| crystal | system | method | calculated band gap [eV] |
|---|---|---|---|
| B1 barium telluride | (001) in-plane biaxial strain of -1% | HSEsol | 2.1 |